Calculated properties

monoclinic HfO2 [P21/c], N on O's site next to Sn on Hf's site, charge +2, spin 1/2, on the O site with 3 Hf at a mean 2.08 Å, about C1 symmetry, nucleus: Hf with 6 O at 2.05 to 2.23 Å and 1 N at 2.24 Å, 2.24 Å from the atom with the most spin / PBEsol on HSE06 geometries (remark: the isotropic part lacks core polarization) / isotropic hyperfine coupling constant of ¹⁷⁷Hf: -12.9 MHz / dipolar ¹⁷⁷Hf hyperfine coupling constant T (A∥ = a_iso + 2T): -0.66 MHz